Q: What does HSE06@PBE give for ordered Zn0.75Cd0.25F2 in Pm-3m?
A: The computed min. direct gap is 5.223 eV.